First-principles data

amorphous HfO2 with 6.7 F per nm², reaction F* + Hf(NMe2)4 → NMe2* + HfF(NMe2)3 (Hf(NMe2)4 = tetrakis(dimethylamido)hafnium), 1.19 nm² cell, gas at 10 Pa
functional: transition-state theory on r2SCAN+rVV10
remark: not checked against measurements; one patch of a glass that a learned potential made; the slab has a lower form
Arrhenius activation energy of desorption of the gaseous product (250 °C): 2.14 eV
log10 of the prefactor of desorption of the gaseous product in s⁻¹ (250 °C): 21.4
log10 of the rate constant of desorption of the gaseous product in s⁻¹ (250 °C): 0.8

bare Cu(111), (2,4-dimethylpentadienyl)(ethylcyclopentadienyl)ruthenium adsorbed on a full inhibitor layer of 3-hexyne (bound by hexyne → C6H9* + ½ H2; 2.7 per nm²), 1.48 nm² cell
functional: optB88-vdW//r2SCAN+rVV10
remark: not checked against measurements
molecular adsorption energy (negative if bound): -0.83 eV